Within r²SCAN+rVV10, a C atom (in CH3Cl2HfO; bonded to 3 H and O) of the adsorbed product of the step O-HfCl3* + MeOH → O-HfCl2(OMe)* + HCl (earlier: HfCl4 binds at O-H and loses Cl as HCl) on α-cristobalite SiO2(101) with 4.9 single silanols per nm² (coverage 0.61 per nm²) (remark: the product may have lower forms) is found to have a C–H bond length of 1.09 angstrom, a C–O bond length of 1.42 angstrom and a height relative to the topmost heavy atom of the surface before adsorption of 1.3 angstrom.